Simulation summary

compound & space group & case & method & remark & result \\
\hline
ligand-exchange reaction ScBr₃ + Al(N(CH₃)₂)3 → Sc(N(CH₃)₂)Br₂ + Al(N(CH₃)₂)2Br in the gas phase & - & - & ωB97X-D3(BJ) & - & r(Sc–Br) of the reacting bond in the first reactant 2.41 angstrom; MBO(Sc–Br) for the reacting bond in the first reactant 1.12; Hirshfeld partial charge on the Sc atom of the first reactant 0.59 e; r(Al-N) for the reacting bond of reactant 2 1.78 angstrom; Mayer bond order of the reacting Al-N bond in the second reactant 1.11; Hirshfeld charge at the Al center of the second reactant 0.58 e \\
amorphous Ga-Zn oxide (Ga:Zn = 1:1) & - & Zn atom (bonded to 4 O at 1.89 to 2.03 Å), defect-free, quenched sample 3 & r2SCAN & such values missed their lab check; a learned potential made the glass; the sign means little, as η is near 1 & ⁶⁷Zn quadrupole coupling C_Q (eQV_zz/h) -17.8 MHz; asymmetry η_Q of the quadrupole coupling tensor 0.98 \\
ordered Mg₀.₇₅Cd₀.₂₅Te & P4̄3m & platinum on the magnesium site (Pt_{Mg}), ordered alloy & r²SCAN+rVV10 with HSE06 band edges & spin-orbit coupling matters here, and is left out; less sure for a partly filled d or f shell; a charge may not be stable; the host's gap may be too narrow & (+2/+1) level relative to the valence band maximum 0.10 eV; (+2/+1) level's depth below the conduction band minimum 2.65 eV; (-1/-2) level relative to the valence band maximum 2.50 eV; (-1/-2) level's depth below the conduction band minimum 0.25 eV \\
(101)-oriented α-cristobalite SiO₂ with surface concentrations of 2.4 × 10¹⁴ OSi(CH3)3/cm² and 2.4 × 10¹⁴ OH/cm² & - & Si atom (bonded to 2 Cl, and to O of the surface) of intact adsorbed SiCl2, coverage = 0.61/nm2 & PBEsol ΔSCF on r²SCAN+rVV10 geometries & not checked against measurements; one of several forms of this termination; at best metastable, as a reacted form is lower & Si 2p3/2 binding energy shift relative to Si bonded to 2 Cl in gas-phase SiCl₂ -2.30 eV \\
CHCHCHCHCH* → CHCHCH* + C₂H₂* on Al-terminated NiAl(100) & - & - & RPBE//rev-vdW-DF2 & - & reaction barrier measured from the adsorbed reactant 0.70 eV \\
aluminum nitride & - & pair made of beryllium on the aluminum site and titanium on the aluminum site (Be_{Al}–Ti_{Al}), charge -1, spin 1/2, about Cs symmetry, nucleus: Be with 4 N at 1.81 to 1.88 Å, part of the defect, 2.86 Å from the atom with the most spin & HSE06 & - & smallest-magnitude principal ⁹Be hyperfine value -0.59 MHz; middle in absolute value of the three ⁹Be principal hyperfine couplings 0.63 MHz; largest in absolute value of the three ⁹Be principal hyperfine couplings 0.80 MHz \\
first transition state in aqueous cleavage of the Si-O bond of Si(CH₃)(OH)₂-OSiH₃ (cluster model of a low-k organosilicate) by HF & - & 4 further explicit waters, etchant at 1 mol/L, associative path; at this point: Si-F forms & B3LYP-D4/C-PCM & - & length of the Si–O bond to the leaving group 1.691 angstrom; magnitude of the imaginary wavenumber 163 cm-1; interatomic distance r(Si-F) for the developing bond 2.193 angstrom; ∠(incoming group···central atom–leaving group) 174 ° \\
α-silicon nitride & - & calcium on the silicon site (Ca_{Si}), Wyckoff position 6c, coordinated by 4 N at an average distance of 1.74 Å & HSE06 & a charge may not be stable; the host's gap may be too narrow & acceptor ionization energy (0/-1) 1.04 eV; (0/-1) level's depth below the conduction band minimum 5.10 eV \\
single Zr_Mo defect on a site 0.7 Å under the stepped (321) surface of Mo & - & - & r²SCAN+rVV10 on rescaled rev-vdW-DF2 geometries & the same calculation in rev-vdW-DF2 missed its lab check on pure metals & substitution energy of Zr for Mo relative to bulk Zr and bulk Mo -1.09 eV; energy change on moving the impurity to this site from an equivalent site 4.0 Å below the surface -0.93 eV \\
diffusion of the pair of substitutional Cu and a vacancy on Si sites along the (011) twin boundary in MnP-type NiSi & - & - & PBEsol & not checked against measurements; a path might leave an antisite behind & [100] migration barrier 1.39 eV; lowest activation energy for migration along the boundary minus that in the bulk 0.25 eV; migration barrier in the easiest direction minus the bulk's, plus the segregation energy -0.09 eV \\
Ru & P63/mmc & Si-Cl pair (Si on Ru's site and Cl off-centre on a vacant Ru site), 96-site supercell, 3.21 Å apart, on lattice sites 2.71 Å apart, sharing no host neighbours, Cl beside 4 Ru & PBEsol on rescaled r²SCAN geometries & the same calculation in r2SCAN missed its lab check on indium's pairs in Cu and Ag; may include binding to the vacancy beside Cl; the interaction reaches far, so further shells and periodic images may matter & binding energy (positive for attraction) 0.214 eV \\
metathesis reaction PtF₆ + SiCl₄ → PtClF₅ + SiCl₃F in the gas phase & - & - & ωB97M-V//ωB97X-D3(BJ) & not checked against measurements; strong spin-orbit coupling is left out & ΔH_rxn at 298 K -130.9 kJ/mol; Gibbs free energy of the products relative to the reactants at 100 °C and 1 bar -141.5 kJ/mol; Gibbs free energy of the products relative to the reactants at 200 °C and 1 bar -144.4 kJ/mol; Gibbs free energy of the products relative to the reactants at 300 °C and 1 bar -147.3 kJ/mol; Gibbs free energy of the products relative to the reactants at 400 °C and 1 bar -150.2 kJ/mol \\
reaction Ti(cyclo[CCHCHCHCH])(CH3)2(Cp)* → Ti(CH3)2(Cp)* + cyclo[CCHCHCHCH]* on Si/Ti-terminated C54-TiSi2(131) (axes a < b < c) & - & - & harmonic transition-state theory on optB88-vdW//rev-vdW-DF2 & the same calculation in rev-vdW-DF2 missed its lab check on barriers & log10 of the backward rate constant in site⁻¹ s⁻¹ at 300 °C and unit coverages -10.9 \\
shorted Hf₀.₅Zr₀.₅O₂-based FeCAP (Pca21 phase, (111) orientation) with Pt(111) electrodes & - & 6 cation planes thick, ordered alloy, fcc Pt strained to fit the film, abrupt single-domain model, polarization counted from cubic fluorite, with Si in place of all the outermost cations at its top interface, polarized toward the top interface & TASK on r²SCAN+rVV10 geometries & the same calculation in HSE06 missed its lab check; an electrode reconstructed; rough, as the potential in the film isn't linear & φ_Bn at the interface where P points from the electrode into the film 2.67 eV; n-type Schottky barrier with polarisation pointing towards the interface 2.26 eV; hole barrier height for polarization directed away from the interface 2.60 eV; p-type Schottky barrier with polarisation pointing towards the interface 3.00 eV \\
monoclinic (P21/c) ZrO2 with La on 12.5% of the cation sites and compensating vacancies on 3.12% of the O sites & - & clamped to the polar phase's (001) plane at +2% biaxial strain, in its own lowest orientation, one quasi-random Zr28La4O62 cell & PBEsol & not checked against measurements; the polar phase is strongly distorted & film energy relative to the polar orthorhombic phase (Pca2_1) film -35.4 meV per formula unit \\
Sn on Ga's site near the interface of amorphous HfO2 on amorphous InGaZnO4 & - & 1.2 Å into the amorphous InGaZnO4 from interface 1 & TASK & one site in one model; a metastable level in HSE06; the glass itself may hold the carrier; includes a wider rearrangement of the stack; the same calculation in HSE06 missed its lab check & (0/-1) charge transition level above the VBM of amorphous InGaZnO₄ 1.70 eV \\
bare Co(0001) & - & surface Co atom (bonded to 9 Co, and to Cl of the adsorbate; 0.1 Å above the adsorbate-free surface's top heavy atom; one of 3 alike) beside the adsorbed product of the step MoO2Cl2 → MoO2Cl* + Cl*, coverage 1.19 per nm² & r²SCAN on r²SCAN+rVV10 geometries & the product may have lower forms & Bader atomic charge q(Co) in the electronic ground state 0.13 e; net Bader charge of the core-ionized cobalt atom, core-hole charge included 0.00 e; on-site spin magnetic moment μ_s of Co (ground state, no core hole) 1.86 μB; local spin moment m_s(Co) with the core hole present 0.53 μB; spread of the Co 2p3/2 initial-state shifts across like atoms (highest minus lowest) 0.07 eV \\
amorphous indium gallium zinc oxide with an atomic ratio of In:Ga:Zn = 2:1:3 & - & O atom (bonded to 1 In, 1 Ga and 2 Zn; 2.90 Å from the defect) at an O vacancy holding one H (charge -1; as H on metal; the missing O was bonded to 3 In and 1 Zn; nearest metals In at 2.0 Å, Zn at 2.4 Å, In at 2.4 Å, In at 2.5 Å and Zn at 2.9 Å) & r2SCAN & such values missed their lab check; a learned potential made the glass; metals trap two of the electrons, and in HSE06 such forms are almost never as stable as charge +1; includes a lasting rearrangement of the glass & C_Q (e²qQ/h) of ¹⁷O -1.97 MHz; asymmetry η_Q of the quadrupole coupling tensor 0.53 \\
m-hafnium oxide & - & pair made of indium on the hafnium site and hydrogen in an interstitial position (In_{Hf}–Hᵢ), spin state with total moment 0 μB for defect charge 0 and 1 μB for defect charge -1 & HSE06 & one charge is never the lowest (negative U) & acceptor ionization energy (0/-1) 5.61 eV; (0/-1) level's depth below the conduction band minimum 0.11 eV \\
hydroxylated rutile SnO₂(110) with 4.7 terminal OH and 4.7 μ-OH per nm² & - & reaction O-H* + Sn(iPr)(NMe2)3 → O-Sn(iPr)(NMe2)2* + HNMe2 (first ligand exchange), 1.29 nm² supercell & r²SCAN+rVV10 & other bonds change too; sensitive to the slab's thickness & zero-point energy correction to the reaction energy from the separated reactants to the separated products 0.03 eV \\
GaAl3P4 & P-43m & Bi on Al's site, an ordered alloy & DD-RSH-CAM & - & highest stable charge state 2 e; lowest stable charge state 0.00 e \\
gas-phase insertion MoCp2Cl2 + SiF2 → Mo(SiClF2)Cp2Cl & - & - & transition-state theory with Eckart tunneling on ωB97M-V//ωB97X-D3(BJ) & this method missed its lab check on rates; spin-contaminated; may be far slower at low pressure & log10 rate constant (cm3 molecule-1 s-1, 100 °C, high-P limit) -21.5; log10 rate constant (cm3 molecule-1 s-1, 200 °C, high-P limit) -20.3; log10 rate constant (cm3 molecule-1 s-1, 300 °C, high-P limit) -19.5; log10 rate constant (cm3 molecule-1 s-1, 400 °C, high-P limit) -18.9 \\
H-terminated Ge(111) (one H per surface Ge atom) & - & etch step (*Ge)GeBr3 + HF(g) + H2O(g) → *GeH + GeBr3F(g) + H2O(g) (HF breaking the last Ge-Ge back bond, with H2O as the proton's relay), cell area 1.25 nm² & HSE06-D3(BJ)//r²SCAN+rVV10 & its k-points omit Γ, so the gap may be too wide & calculated electronic gap of the starting thin slab model, counting surface states 1.82 eV; pre-reaction highest occupied energy level of the slab with respect to vacuum -5.46 eV; lowest unoccupied orbital energy of the initial slab on the absolute vacuum scale -3.64 eV; calculated thin-slab bandgap (transition state, surface states included) 1.13 eV; calculated band gap E_g of the thin slab after reaction (surface states included, any gas-phase product removed) 1.82 eV; highest occupied energy level of the slab relative to vacuum after the reaction step and removal of any gaseous product -4.87 eV \\
bare Pd(111) & - & C atom (bonded to 2 H, O and C) of intact adsorbed EtOH, coverage 0.95 per nm² & r²SCAN ΔSCF on r²SCAN+rVV10 geometries & - & BE(C 1s) relative to the Fermi edge with single-line experimental calibration 285.92 eV \\
In replacing Al near the interface of an amorphous Al₂O₃ layer on amorphous InGa₃Zn₂O₈ & - & 2.3 Å from interface 2 in a-Al₂O₃, coordinated by 4 O & TASK & one site in one model; involves a charge at which the stack's own anions bond to each other; the same calculation in HSE06 missed its lab check & effective electron correlation energy, U_eff, of the defect in charge state +1 -0.21 eV \\
Co-substituted ZnO in the layered hexagonal phase, kept flat, with Co at 8.33% cation-site occupancy & - & zero external stress, random alloy modelled by one Zn₄₄Co₄O₄₈ SQS & r2SCAN & not checked against measurements; a structure has almost no gap, so the k-mesh may be too coarse & relative energy with respect to the wurtzite phase 119.9 meV per formula unit \\
hafnium nitride & Fm3̄m & unsupported (111) film with a thickness of 1.17 nm, made, 9 atomic planes thick, hafnium outermost on each side & PBEsol on rescaled r²SCAN geometries & functionals differ widely on its moments; another spin state competes & highest atom-resolved magnetic moment 0.00 μB \\
a single Nb adatom at a B step (with a triangular microfacet) of Rh(111) & - & - & RPBE & the adatom is metastable, as it's lower once it enters or rearranges the surface & energy change on moving from the terrace to the foot of the step -0.707 eV \\
amorphous ternary oxide containing indium and gallium in a mole ratio of 2 to 1 & - & O atom (neighbours In at 2.02 Å (which has 5 O), In at 2.04 Å (5 O), In at 2.14 Å (6 O)), quenched structure 6, no defects, broadening of 1 eV, energy axis shifted so the ZnO peak matches experiment & r²SCAN with a full core hole & such values missed their lab check; a learned potential made the glass & E_onset (O K-edge, σ = 0.25 Mb) 531.31 eV; centroid energy of the O K-edge absorption spectrum between 528 and 548 eV 538.33 eV; O K-edge XAS peak position (1st of 4 peaks) 532.9 eV; hν at the 2nd of 4 O K-edge absorption maxima 536.7 eV; position of the 3rd of 4 oxygen K-edge X-ray absorption peaks 538.7 eV; oxygen K-edge absorption peak energy (4th of 4 peaks) 546.5 eV \\
H interstitial in an amorphous Sn-Zn mixed oxide (Sn:Zn = 1:1 by moles of metal) & - & simulation cell of 155 atoms, sample ID 2 & HSE06 + transition-state theory with r²SCAN prefactors & a learned potential made the glass; the activation energy is too high, to judge by measurements on In-Ga-Zn oxides & defect diffusivity at 100 °C in charge state +1, as log10(D in cm²/s) -17.1; defect diffusivity at 200 °C in charge state +1, as log10(D in cm²/s) -13.9; defect diffusivity at 300 °C in charge state +1, as log10(D in cm²/s) -11.9; defect diffusivity at 400 °C in charge state +1, as log10(D in cm²/s) -10.5 \\
Ti(0001) clean surface & - & reaction CoCp(CO)2 → Co(C5H5)(CO)* + CO* (dissociative adsorption), 1.19 nm² supercell & transition-state theory on r²SCAN+rVV10 & this method missed its lab check on barriers; may bind too weakly, as it quenches the slab's magnetism in r2SCAN+rVV10; r2SCAN+rVV10's magnetism here may be an artefact & log10 of the rate constant in s⁻¹ from the adsorbed state at 100 °C 3.2; log10 of the rate constant in s⁻¹ from the adsorbed state at 200 °C 5.3; log10 of the rate constant in s⁻¹ from the adsorbed state at 300 °C 6.6; log10 of the rate constant in s⁻¹ from the adsorbed state at 400 °C 7.6 \\
the gas-phase protolysis RuOF4 + (CH3)2NNH2 → RuO(CH3N(CH3)NH)F3 + HF & - & - & ωB97X-D3(BJ) & spin-contaminated & reaction entropy change ΔS at 298 K and a pressure of 1 bar -7.6 J/(mol K); ΔZPE of reaction -9.6 kJ/mol \\